Calculated properties

Calculations on TbRhSi3 (I4mm) with r2SCAN yield a unscreened plasma energy of free electrons of 4.44 eV, a least unscreened plasma energy over polarisations of 4.03 eV, a lowest plasmon of 17.71 eV, a plasmonic quality −ε1/ε2 at 633 nm of 0.02, a sunlight absorbed by an opaque piece of 42 % and a daylight through a 10 nm film of 21 %.

Calculations on SrNiP (strontium nickel phosphide) (P6$_{3}$/mmc) with r2SCAN yield an interband ε2 (0.5 eV) of 0.85, an interband ε2 (0.75 eV) of 29, an interband ε2 (1 eV) of 19, an interband ε2 (1.25 eV) of 11, an interband ε2 (1.5 eV) of 7.0 and an interband ε2 (2 eV) of 6.5.

Calculations on the Y-Au-Zn compound YAu$_{2}$Zn (Pnma) with r2SCAN yield a states at the Fermi level of 0.55 per eV per atom.

With r2SCAN, we obtain for the 119Sn Mössbauer spectrum of ThRhSn (P-62m) an isomer shift against CaSnO3 or SnO2 (Sn) of 1.71 mm/s, a quadrupole splitting (Sn) of -0.69 mm/s, a field gradient Vzz (Sn) of 8.24 ×10²¹ V/m² and a field gradient's asymmetry (Sn) of 0.28.

With r2SCAN+rVV10, we obtain for K4SnS4 (P42/nmc) a band centre from the valence band top (filled shells, S 3p) of -0.92 eV.

With r2SCAN, we obtain for CuIrSiS$_{4}$ (Imma) an energy above hull of 0.0 meV/atom, a cohesive energy of 4.58 eV/atom, a density of 5.88 g/cm³ and a formation energy with spin-orbit coupling of -0.649 eV/atom.

With r2SCAN+rVV10, we obtain for K2AuSb (Cmcm) an electron density of states mass of 0.43 m_e, an effective density of conduction states at 300 K of 7e+18 per cm³, a distance to the next conduction band of 0.40 eV, a hole mass of 1.6 m_e, a hole density of states mass of 1.5 m_e and an effective density of valence states at 300 K of 4.8e+19 per cm³.

With r2SCAN, we obtain for the Hf-Zr-Sn compound HfZr$_{2}$Sn$_{2}$ (P4/mbm) a states at Fermi level with spin-orbit coupling of 0.70 per eV per atom.

With r2SCAN, we obtain for Ra2RuF8 (C2/m, monoclinic) an energy above hull of 47 meV/atom, a cohesive energy of 4.65 eV/atom, a density of 5.51 g/cm³ and a formation energy with spin-orbit coupling of -3.168 eV/atom.

Calculations on SnGeO$_{3}$ (C2/c) with r2SCAN yield a hole mass (at 15° from c) of 0.76 m_e, a hole mass (along b) of 1.3 m_e and a hole mass (at 15° from the normal to the bc plane) of 1.4 m_e.

With r2SCAN, we obtain for BaRhAs$_{2}$ (barium rhodium arsenide) (Fmm2) an interband ε2 (3 eV) of 13 and an interband ε2 (5 eV) of 7.2.

Calculations on the Pd-Pt-Au compound Pd$_{3}$PtAu$_{2}$ (P4/mmm) with r2SCAN yield a log moment slope with log volume of 0.59 and a hydrostatic bulk modulus of 185 GPa.

Calculations on the Sc-Hf-Pd compound ScHf$_{2}$Pd$_{9}$ (P4/mmm) with r2SCAN yield a states at the Fermi level per eV per atom of its element (Sc 3d) of 0.15, a states at the Fermi level per eV per atom of its element (Hf 5d) of 0.18 and a states at the Fermi level per eV per atom of its element (Pd 4d) of 0.024.

With r2SCAN+rVV10, we obtain for TlPdTe (thallium palladium telluride) (C2/m) a states at Fermi level with spin-orbit coupling of 0.31 per eV per atom.

With r2SCAN shifted to the HSE06 gap, we obtain for K$_{4}$Ru(NO$_{2}$)$_{6}$ (R$\bar{3}$) an onset of direct absorption at 1 per μm of 4.06 eV, a calculated onset above band gap of 0.00 eV, an onset of direct absorption at 10 per μm of 4.08 eV, a direct absorption at 589 nm of 0.00 per μm and an efficiency of an ideal solar cell 0.5 μm thick by direct absorption of 0.0 %.

Calculations on BaAgSe$_{2}$ (barium silver selenide) (P4/mmm) with r2SCAN+rVV10 yield a reflectance (450 nm) of 11 %, a reflectance (550 nm) of 38 %, a reflectance (633 nm) of 49 % and a reflectance (650 nm) of 47 %.